DFT results

crystal  symmetry  method  universal elastic anisotropy index
Pt5Pd  P4/mmm  r2SCAN meta-GGA  0.40
Ni2FeMgC  P4/mmm  r2SCAN meta-GGA  0.41